{"compound": "orthorhombic CdHg2SSeTe", "space_group": "Imm2", "method": "DFT-PBEsol", "remark": "doubtful: it relaxed to a cell whose proportions differ from the given one's by over 8%", "volume per atom [Å^3/atom]": 29.3}
{"compound": "hexagonal FeMn5", "space_group": "P-6m2", "method": "hybrid DFT (HSE06)", "volume per atom [Å^3/atom]": 10.1}
{"compound": "rhombohedral CMgTi2", "space_group": "R-3m", "method": "DFT (r2SCAN)", "volume per atom [Å^3/atom]": 15.4}
{"compound": "Au4InPbSb2", "space_group": "Fmmm", "method": "hybrid DFT (HSE06)", "volume per atom [Å^3/atom]": 23.7}